First-principles data

Q³ α-cristobalite SiO$_2$(101) surface (4.9 SiOH nm⁻²), band of the torsion of OH bonded to Hf (one mode per cell) at the reacting site after the step Hf-O-H* + HfCl4 → Hf-O-HfCl3* + HCl (earlier: HfCl4 binds at O-H and loses Cl as HCl, then H2O replaces the grafted group's Cl with OH, releasing HCl (three times)), 1.6 nm² cell
functional: PBEsol
remark: not checked against measurements; the product may have lower forms; less sure, as it couples to atoms that were held; rough, from few k-points
integrated IR absorption intensity per cell, summed over both in-plane polarisations: 51 km/mol

β-Si$_3$N$_4$(0001) surface terminated with 6.0 NH$_2$ and 6.0 NH per nm², band of the Si-N stretch of NH2 bonded to Hf and Si (mixed with the motion of the slab's own bonds; 4 modes per cell) at the reacting site before the step N-HfCl3* + NH3 → N-HfCl2(NH2)* + HCl (earlier: HfCl4 binds at N-H and loses Cl as HCl), 1.5 nm² cell
functional: rev-vdW-DF2
remark: not checked against measurements
out-of-plane IR intensity per cell: 130 km/mol

amorphous InGaZnO$_4$ surface with 6.9 OH groups per nm², band of the O-H stretch of OH bonded to Ga (one mode per cell), 1.2 nm² cell
functional: rev-vdW-DF2
remark: not checked against measurements; one small patch, and a learned potential made the glass
out-of-plane IR intensity per cell: 3.5 km/mol

AlN(10$\bar{1}$0) with 1 ML NH$_2$ atop surface Al and 1 ML H atop surface N (one per site), band of the rock of CH2 bonded to C and N (mixed with the rock of CH3 bonded to C; rock of CH3 bonded to N; the higher in wavenumber of 2 such; one mode per cell) at the reacting site after the step N-H* + Hf(NEtMe)4 → N-Hf(NEtMe)3* + HNEtMe, 0.9 nm² cell
functional: r2SCAN+rVV10
remark: not checked against measurements; noisy force constants; the product may have lower forms
out-of-plane IR intensity per cell: 3.0 km/mol

Si(110) with a full monolayer of H in on-top sites, band of the rock of CH3 bonded to Si (mixed with the antisymmetric Si-C stretch of CH3 bonded to Si; the 3rd highest in wavenumber of 3 such; 2 modes per cell) at the reacting site after the step Si-H* + SiMe3(NMe2) → Si-SiMe3* + HNMe2, 1.3 nm² cell
functional: r2SCAN+rVV10
remark: not checked against measurements; this method's intensities are noisy on Si and Ge, and weak ones by twofold or more; the product may have lower forms
out-of-plane IR intensity per cell: 0.3 km/mol

hydroxylated monoclinic HfO$_2$($\bar{1}$11) slab carrying 2.3 bridging and 2.3 terminal OH groups per square nanometer, band of the O-H stretch of OH bonded to Hf and Zn (one mode per cell) at the reacting site after the step O-H* + ZnEt2 → O-ZnEt* + C2H6, 1.3 nm² cell
functional: r2SCAN+rVV10
remark: not checked against measurements; the product may have lower forms
out-of-plane IR intensity per cell: 6.0 km/mol

hydrogen-terminated Ge(111) surface, band of the scissor of AsH2 bonded to Ge (one mode per cell) at the reacting site after the step AsH3(g) + H* → AsH2* + H2(g) (at a surface Ge atom), 1.2 nm² cell
functional: rev-vdW-DF2
remark: not checked against measurements; the product may have lower forms
out-of-plane IR intensity per cell: 0.4 km/mol

GaN(0001) with three OH and one H$_2$O per four surface Ga atoms (one adsorbate on each), band of the wag of OH2 bonded to Ga (mixed with the bend of OH bonded to Ga; the lower in wavenumber of 2 such; one mode per cell), 1.0 nm² cell
functional: rev-vdW-DF2
remark: not checked against measurements; the slab has an unscreened polarization field
out-of-plane IR intensity per cell: 39 km/mol

SiC(11$\bar{2}$0) (4H polytype, otherwise H-capped), band of the Si-H stretch of SiH3 bonded to C (mixed with the Si-H stretch of SiH bonded to three C; the lower in wavenumber of 2 such; 2 modes per cell) at the reacting site after the step SiH4(g) → SiH3* + H* (at two bonded surface atoms (bare Si and bare C)), 1.1 nm² cell
functional: r2SCAN+rVV10
remark: not checked against measurements; the product may have lower forms
out-of-plane IR intensity per cell: 59 km/mol

clean Ru(0001), band of the Mo-F stretch of F bonded to Mo and Ru (mixed with the skeletal bend at Ru bonded to F, Mo and 9 Ru; one mode per cell) at the reacting site after the step MoF6 → MoF5* + F*, 1.0 nm² cell
functional: rev-vdW-DF2
remark: not checked against measurements; the product may have lower forms
out-of-plane IR intensity per cell: 7.5 km/mol

hydroxylated α-Al$_2$O$_3$(0001) surface with 15.3 bridging OH groups per nm², band of the O-H stretch of hydrogen-bonded OH bonded to two Al (one mode per cell) at the reacting site after the step O-H* + O-HfCl3* → (O)2HfCl2* + HCl (earlier: HfCl4 binds at O-H and loses Cl as HCl), 1.4 nm² cell
functional: rev-vdW-DF2
remark: not checked against measurements; the product may have lower forms
out-of-plane IR intensity per cell: 0.2 km/mol